DFT results

Crystal  Space group  Theory  Result
NaLuCl4  Pbcn, #60  r²SCAN+rVV10  RMS atomic displacement (Cl, a axis, 298 K) 0.164 Å; r.m.s. amplitude of vibration of chlorine parallel to the b axis at 298 K 0.156 Å; root-mean-square displacement of chlorine along the c axis at 298 K 0.158 Å
SrGaTaO5  C2/c, #15  DFT-r2SCAN  RMS atomic displacement (Sr, a axis, 298 K) 0.107 Å; r.m.s. amplitude of vibration of strontium parallel to the b axis at 298 K 0.070 Å; root-mean-square displacement of strontium along the c axis at 298 K 0.139 Å; RMS atomic displacement (Ga, a axis, 298 K) 0.069 Å; r.m.s. amplitude of vibration of gallium parallel to the b axis at 298 K 0.064 Å; root-mean-square displacement of gallium along the c axis at 298 K 0.074 Å
BaSr2CaSb2O  I4mm, #107  r²SCAN+rVV10  root-mean-square displacement of barium along the c axis at 298 K 0.103 Å; u_rms of Ba perpendicular to c at 298 K 0.110 Å; root-mean-square displacement of strontium along the c axis at 298 K 0.116 Å; u_rms of Sr perpendicular to c at 298 K 0.090 Å; root-mean-square displacement of calcium along the c axis at 298 K 0.107 Å; u_rms of Ca perpendicular to c at 298 K 0.136 Å
Cm6HfO12  R-3, #148  DFT-r2SCAN  Cm c-axis RMS displacement at 298 K 0.063 Å; root-mean-square thermal displacement of Cm atoms perpendicular to the c axis at 298 K 0.065 Å; root-mean-square displacement of hafnium along the c axis at 298 K 0.062 Å; u_rms of Hf perpendicular to c at 298 K 0.059 Å; root-mean-square displacement of oxygen along the c axis at 298 K 0.082 Å; u_rms of O perpendicular to c at 298 K 0.084 Å
Sr2BiScO6  P21/c  DFT-r2SCAN  RMS atomic displacement (Sr, a axis, 298 K) 0.084 Å; r.m.s. amplitude of vibration of strontium parallel to the b axis at 298 K 0.088 Å; root-mean-square displacement of strontium along the c axis at 298 K 0.085 Å; RMS atomic displacement (Bi, a axis, 298 K) 0.054 Å; r.m.s. amplitude of vibration of bismuth parallel to the b axis at 298 K 0.054 Å; root-mean-square displacement of bismuth along the c axis at 298 K 0.054 Å
Ba2OBr2  Ibam, #72  r²SCAN+rVV10  RMS atomic displacement (Ba, a axis, 298 K) 0.147 Å; r.m.s. amplitude of vibration of barium parallel to the b axis at 298 K 0.132 Å; root-mean-square displacement of barium along the c axis at 298 K 0.116 Å; RMS atomic displacement (O, a axis, 298 K) 0.133 Å; r.m.s. amplitude of vibration of oxygen parallel to the b axis at 298 K 0.139 Å; root-mean-square displacement of oxygen along the c axis at 298 K 0.110 Å
BiSc(BO3)2  R-3, #148  DFT-r2SCAN  root-mean-square displacement of bismuth along the c axis at 298 K 0.081 Å; u_rms of Bi perpendicular to c at 298 K 0.079 Å; root-mean-square displacement of scandium along the c axis at 298 K 0.075 Å; u_rms of Sc perpendicular to c at 298 K 0.070 Å; root-mean-square displacement of boron along the c axis at 298 K 0.085 Å; u_rms of B perpendicular to c at 298 K 0.073 Å
PdAuTeO6  C2/c, #15  DFT-r2SCAN  RMS atomic displacement (Pd, a axis, 298 K) 0.058 Å; r.m.s. amplitude of vibration of palladium parallel to the b axis at 298 K 0.061 Å; root-mean-square displacement of palladium along the c axis at 298 K 0.074 Å; RMS atomic displacement (Au, a axis, 298 K) 0.070 Å; r.m.s. amplitude of vibration of gold parallel to the b axis at 298 K 0.076 Å; root-mean-square displacement of gold along the c axis at 298 K 0.071 Å
BaAl4S7  Pmn21, #31  DFT-r2SCAN  RMS atomic displacement (Ba, a axis, 298 K) 0.167 Å; r.m.s. amplitude of vibration of barium parallel to the b axis at 298 K 0.158 Å; root-mean-square displacement of barium along the c axis at 298 K 0.168 Å; RMS atomic displacement (Al, a axis, 298 K) 0.098 Å; r.m.s. amplitude of vibration of aluminum parallel to the b axis at 298 K 0.101 Å; root-mean-square displacement of aluminum along the c axis at 298 K 0.101 Å
CoSn(BO3)2  R-3, #148  r²SCAN+U  root-mean-square displacement of oxygen along the c axis at 298 K 0.083 Å; u_rms of O perpendicular to c at 298 K 0.067 Å
silver aluminum oxide  Pna21, #33  DFT-r2SCAN  RMS atomic displacement (Ag, a axis, 298 K) 0.142 Å; r.m.s. amplitude of vibration of silver parallel to the b axis at 298 K 0.117 Å; root-mean-square displacement of silver along the c axis at 298 K 0.126 Å; RMS atomic displacement (Al, a axis, 298 K) 0.082 Å; r.m.s. amplitude of vibration of aluminum parallel to the b axis at 298 K 0.077 Å; root-mean-square displacement of aluminum along the c axis at 298 K 0.081 Å
RbGd2CuS4  Cmcm, #63  DFT-r2SCAN  RMS atomic displacement (Cu, a axis, 298 K) 0.117 Å; r.m.s. amplitude of vibration of copper parallel to the b axis at 298 K 0.115 Å; root-mean-square displacement of copper along the c axis at 298 K 0.101 Å; RMS atomic displacement (S, a axis, 298 K) 0.086 Å; r.m.s. amplitude of vibration of sulfur parallel to the b axis at 298 K 0.094 Å; root-mean-square displacement of sulfur along the c axis at 298 K 0.097 Å
Hf8C5N3  R-3m, #166  DFT-r2SCAN  root-mean-square displacement of hafnium along the c axis at 298 K 0.049 Å; u_rms of Hf perpendicular to c at 298 K 0.049 Å; root-mean-square displacement of carbon along the c axis at 298 K 0.057 Å; u_rms of C perpendicular to c at 298 K 0.057 Å; root-mean-square displacement of nitrogen along the c axis at 298 K 0.059 Å; u_rms of N perpendicular to c at 298 K 0.061 Å
Sc(H2PO4)3  R3c  DFT-r2SCAN  root-mean-square displacement of scandium along the c axis at 298 K 0.078 Å; u_rms of Sc perpendicular to c at 298 K 0.086 Å; root-mean-square displacement of hydrogen along the c axis at 298 K 0.181 Å; u_rms of H perpendicular to c at 298 K 0.216 Å; root-mean-square displacement of phosphorus along the c axis at 298 K 0.105 Å; u_rms of P perpendicular to c at 298 K 0.109 Å
CdAl4As4S  R3m, #160  DFT-r2SCAN  root-mean-square displacement of sulfur along the c axis at 298 K 0.088 Å; u_rms of S perpendicular to c at 298 K 0.109 Å
KGe2V3O9  P63/mmc  r²SCAN+U  root-mean-square displacement of potassium along the c axis at 298 K 0.100 Å; u_rms of K perpendicular to c at 298 K 0.187 Å; root-mean-square displacement of germanium along the c axis at 298 K 0.060 Å; u_rms of Ge perpendicular to c at 298 K 0.067 Å; root-mean-square displacement of vanadium along the c axis at 298 K 0.089 Å; u_rms of V perpendicular to c at 298 K 0.062 Å